Calculated properties

## Ti2TaNbC4 (space group P4mm)
PET-MAD-S 1.6 (machine-learned potential) results
B<sub>0</sub>: 247 GPa

## ordered Ta<sub>0.5</sub>Nb<sub>0.5</sub> (space group #67)
PET-OMat-S (machine-learned potential) results
B<sub>0</sub>: 177 GPa